Calculated properties

LAK on r2SCAN geometries gives a Zn atom (neighbours O at 1.97, 1.99 and 1.99 Å; nearest metal Ga at 2.89 Å; 1.75 Å from the defect) at an O vacancy with one H 2.5 Å away (charge 0; as H on metal; the missing O was bonded to 1 Ga and 2 Zn; the metals nearest to the vacant site are Ga at 1.7 Å, Zn at 1.8 Å, Zn at 2.2 Å, Ga at 3.5 Å and Zn at 3.6 Å) in low-density amorphous structure of InGaZnO4 at 5.24 grams per cubic centimetre (remark: not checked against measurements; a learned potential made the glass; the isotropic part lacks core polarization; this form is never the stable one in HSE06) a ⁶⁷Zn Fermi contact coupling constant of 277 MHz, a ⁶⁷Zn HFC tensor principal value of least magnitude of 266 MHz, a ⁶⁷Zn hyperfine principal value (intermediate in magnitude) of 267 MHz and a ⁶⁷Zn HFC tensor principal value of greatest magnitude of 297 MHz.